Computed values

formula, system, method, remark, isotropic ⁶⁹Ga hyperfine coupling [MHz], principal ⁶⁹Ga hyperfine value (smallest in size) [MHz], principal ⁶⁹Ga hyperfine value (middle in size) [MHz], principal ⁶⁹Ga hyperfine value (largest in size) [MHz]
"In-Ga-Zn oxide (amorphous, 1:1:2 metal atomic ratio)", "Ga atom (neighbours O at 1.81, 1.82 and 1.85 Å; nearest metal Zn at 3.08 Å; 2.2 Å from the defect) at an O vacancy (charge +1; the missing O was bonded to 2 Ga and 1 Zn; nearest metals Ga at 1.7 Å, Ga at 2.2 Å, Ga at 3.1 Å, Zn at 3.3 Å and Zn at 3.4 Å)", DFT-r2SCAN, not checked against measurements; a learned potential made the glass; this method's Ga and In couplings were 30 to 70% too small in two measured radicals; the isotropic part lacks core polarization; this form is never the stable one in HSE06, 630, 592, 594, 704
a-Ga-Zn-O (cation ratio Ga:Zn = 5:1), "Ga atom (neighbours O at 1.83, 1.83, 1.89 and 1.92 Å; nearest metal Zn at 2.85 Å; 4.58 Å from the defect) at an O vacancy holding one H (charge 0; as H on metal; the missing O was bonded to 3 Ga; nearest metals Ga at 1.3 Å, Ga at 1.7 Å, Ga at 2.8 Å, Ga at 3.3 Å and Ga at 3.5 Å)", LAK on r2SCAN geometries, not checked against measurements; a learned potential made the glass; the isotropic part lacks core polarization; this form is never the stable one in HSE06, 73.9, 69.5, 70.0, 82.2
amorphous In-Ga-Zn oxide (In:Ga:Zn = 1:1:4), "Ga atom (neighbours O at 1.92, 1.94, 1.94 and 2.03 Å; nearest metal Zn at 2.80 Å; 1.77 Å from the defect) with the most spin in its sphere at an O vacancy (charge +1; the missing O was bonded to 1 In, 1 Ga and 2 Zn; nearest metals Ga at 1.8 Å, Zn at 2.2 Å, In at 2.5 Å, Zn at 2.6 Å and Zn at 3.2 Å)", LAK on r2SCAN geometries, not checked against measurements; a learned potential made the glass; the isotropic part lacks core polarization; this form is never the stable one in HSE06, 1707, 1652, 1654, 1816
"In-Ga-Zn oxide (amorphous, 1:3:2 metal atomic ratio)", "Ga atom (neighbours O at 1.81, 1.88, 1.92 and 1.92 Å; H at 2.00 Å; nearest metal Ga at 2.86 Å; 1.89 Å from the defect) at an O vacancy holding one H (charge 0; as H on metal; the missing O was bonded to 3 Ga; nearest metals Ga at 1.9 Å, Ga at 1.9 Å, Ga at 2.5 Å, Ga at 3.3 Å and Ga at 3.3 Å)", LAK on r2SCAN geometries, not checked against measurements; a learned potential made the glass; the isotropic part lacks core polarization; this form is never the stable one in HSE06, 69.6, 65.5, 65.9, 77.4
low-density a-InGaZnO4 model with ρ = 4.75 g·cm⁻³, "Ga atom (neighbours O at 1.88, 1.90 and 1.92 Å; nearest metal Ga at 2.81 Å; 1.78 Å from the defect) with the most spin in its sphere at an O vacancy holding two H (charge +1; as H2; the missing O was bonded to 1 Ga and 2 Zn; nearest metals Ga at 1.8 Å, Zn at 2.6 Å, Zn at 2.8 Å, In at 3.1 Å and Ga at 3.7 Å)", DFT-r2SCAN, not checked against measurements; a learned potential made the glass; the structure isn't a minimum in HSE06; this method's Ga and In couplings were 30 to 70% too small in two measured radicals; the isotropic part lacks core polarization; this form is never the stable one in HSE06, 2963, 2889, 2891, 3109
"In-Ga-Zn oxide (amorphous, 1:4:1 metal atomic ratio)", "Ga atom (neighbours O at 1.80, 1.83, 1.98 and 2.23 Å; nearest metal Zn at 2.62 Å; 1.98 Å from the defect) at an O vacancy (charge +1; the missing O was bonded to 1 Ga and 2 Zn; nearest metals Zn at 1.6 Å, Ga at 2.0 Å, Zn at 2.2 Å, Ga at 3.2 Å and In at 3.6 Å)", HSE06 on r2SCAN geometries, not checked against measurements; a learned potential made the glass; this method's Ga and In couplings were 30 to 70% too small in two measured radicals; the isotropic part lacks core polarization; this form is never the stable one in HSE06, 885, 828, 831, 994
"In-Ga-Zn oxide (amorphous, 1:2:1 metal atomic ratio)", "Ga atom (neighbours O at 1.88, 1.91, 1.93, 1.99 and 1.99 Å; nearest metal In at 2.71 Å; 4.28 Å from the defect) at an O vacancy (charge +1; the missing O was bonded to 3 Ga; nearest metals Ga at 1.7 Å, Ga at 1.9 Å, Ga at 2.6 Å, Ga at 3.4 Å and Zn at 3.4 Å)", LAK on r2SCAN geometries, not checked against measurements; a learned potential made the glass; the isotropic part lacks core polarization; this form is never the stable one in HSE06, 21.8, 19.8, 20.3, 25.4
a-Ga-Zn-O (cation ratio Ga:Zn = 1:1), "Ga atom (neighbours O at 1.82, 1.84, 1.84 and 1.88 Å; nearest metal Zn at 3.01 Å; 4.8 Å from the defect) at an O vacancy (charge +1; the missing O was bonded to 2 Ga and 1 Zn; nearest metals Ga at 1.8 Å, Zn at 2.2 Å, Ga at 2.9 Å, Zn at 2.9 Å and Ga at 3.2 Å)", LAK on r2SCAN geometries, not checked against measurements; a learned potential made the glass; the isotropic part lacks core polarization; this form is never the stable one in HSE06, 45.6, 42.4, 43.0, 51.4
"In-Ga-Zn oxide (amorphous, 1:3:6 metal atomic ratio)", "Ga atom (neighbours O at 1.86, 1.93 and 1.94 Å; nearest metal Zn at 2.84 Å; 1.7 Å from the defect) with the most spin in its sphere at an O vacancy (charge +1; the missing O was bonded to 1 Ga and 3 Zn; nearest metals Ga at 1.7 Å, Zn at 2.1 Å, Zn at 2.4 Å, Zn at 2.7 Å and Zn at 3.3 Å)", LAK on r2SCAN geometries, not checked against measurements; a learned potential made the glass; the isotropic part lacks core polarization; this form is never the stable one in HSE06, 2905, 2841, 2844, 3029
"In-Ga-Zn oxide (amorphous, 2:1:2 metal atomic ratio)", "Ga atom (neighbours O at 1.88, 1.91 and 1.94 Å; nearest metal In at 2.99 Å; 1.81 Å from the defect) with the most spin in its sphere at an O vacancy holding one H (charge 0; as H on metal; the missing O was bonded to 3 In and 1 Ga; nearest metals Ga at 1.8 Å, In at 2.4 Å, In at 2.5 Å, In at 2.6 Å and Ga at 3.4 Å)", HSE06 on r2SCAN geometries, not checked against measurements; a learned potential made the glass; it may ionize in a larger cell; this method's Ga and In couplings were 30 to 70% too small in two measured radicals; the isotropic part lacks core polarization; this form is never the stable one in HSE06, 3689, 3608, 3609, 3850
Ga2O3 in the amorphous phase, "Ga atom (neighbours O at 1.85, 1.88 and 1.93 Å; H at 2.05 Å; nearest metal Ga at 3.09 Å; 1.83 Å from the defect) with the most spin in its sphere at an O vacancy holding one H (charge 0; as H on metal; the missing O was bonded to 3 Ga; nearest metals Ga at 1.8 Å, Ga at 2.2 Å, Ga at 2.2 Å, Ga at 3.0 Å and Ga at 3.2 Å)", DFT-r2SCAN, not checked against measurements; a learned potential made the glass; this method's Ga and In couplings were 30 to 70% too small in two measured radicals; the isotropic part lacks core polarization; this form is never the stable one in HSE06, 4013, 3944, 3947, 4147
"In-Ga-Zn oxide (amorphous, 10:1:1 metal atomic ratio)", "Ga atom (neighbours O at 1.81, 1.85, 1.85 and 1.92 Å; nearest metal Zn at 2.75 Å; 3.08 Å from the defect) at interstitial H (charge 0; as H on metal; nearest metals Zn at 1.8 Å, In at 2.4 Å, Ga at 2.7 Å, In at 3.0 Å and Ga at 3.1 Å)", HSE06 on r2SCAN geometries, a learned potential made the glass; this method's Ga and In couplings were 30 to 70% too small in two measured radicals; the isotropic part lacks core polarization; this form is never the stable one in HSE06, -31.7, -30.5, -31.9, -32.6
a-In-Ga-O (cation ratio In:Ga = 2:1), "Ga atom (neighbours O at 1.83, 1.85 and 1.88 Å; H at 1.60 Å; nearest metal Ga at 3.10 Å; 1.6 Å from the defect) at an O vacancy holding one H (charge 0; as H on metal; the missing O was bonded to 2 In and 2 Ga; nearest metals Ga at 1.9 Å, Ga at 2.1 Å, In at 2.2 Å, In at 2.6 Å and Ga at 3.4 Å)", DFT-r2SCAN, not checked against measurements; a learned potential made the glass; it may ionize in a larger cell; this method's Ga and In couplings were 30 to 70% too small in two measured radicals; the isotropic part lacks core polarization; this form is never the stable one in HSE06, 356, 340, 341, 387
"In-Ga-Zn oxide (amorphous, 4:1:1 metal atomic ratio)", "Ga atom (neighbours O at 1.80, 1.86 and 1.87 Å; nearest metal Zn at 3.00 Å; 2.33 Å from the defect) with the most spin in its sphere at an O vacancy holding one H (charge 0; as H on metal; the missing O was bonded to 2 In, 1 Ga and 1 Zn; nearest metals Zn at 2.0 Å, In at 2.3 Å, In at 2.3 Å, Ga at 2.3 Å and Ga at 3.3 Å)", LAK on r2SCAN geometries, not checked against measurements; a learned potential made the glass; it may ionize in a larger cell; the isotropic part lacks core polarization; this form is never the stable one in HSE06, 1034, 982, 985, 1135
amorphous Ga-Zn oxide (Ga:Zn = 1:2), "Ga atom (neighbours O at 1.80, 1.87, 1.88 and 1.88 Å; nearest metal Zn at 2.99 Å; 4.92 Å from the defect) at an O vacancy (charge +1; the missing O was bonded to 3 Ga; nearest metals Ga at 1.6 Å, Ga at 1.9 Å, Ga at 2.4 Å, Zn at 3.5 Å and Zn at 3.7 Å)", DFT-r2SCAN, not checked against measurements; a learned potential made the glass; this method's Ga and In couplings were 30 to 70% too small in two measured radicals; the isotropic part lacks core polarization; this form is never the stable one in HSE06, 30.8, 27.9, 28.1, 36.3
a-Ga-Zn-O (cation ratio Ga:Zn = 2:1), "Ga atom (neighbours O at 1.82, 1.83, 1.84 and 1.90 Å; nearest metal Ga at 3.05 Å; 4.78 Å from the defect) at an O vacancy holding one H (charge 0; as H on metal; the missing O was bonded to 3 Ga; nearest metals Ga at 1.6 Å, Ga at 1.9 Å, Ga at 2.1 Å, Ga at 3.6 Å and Ga at 3.6 Å)", LAK on r2SCAN geometries, not checked against measurements; a learned potential made the glass; the isotropic part lacks core polarization; this form is never the stable one in HSE06, 64.5, 62.3, 62.5, 68.8